1. Yb3AlO (221) (Pm-3m): r2SCAN surface energy 1.3 J/m2
2. ordered GeTe0.8Se0.2 (I4/mmm): HSE06 computed least direct gap 0.36 eV, computed band gap with spin-orbit coupling 0.21 eV
3. Ba3Ti2O6 (I4/mmm): PBEsol shear modulus 56 GPa, Young's modulus 144 GPa
4. LaCu3 (Cmcm): r2SCAN volume 18 Å³/atom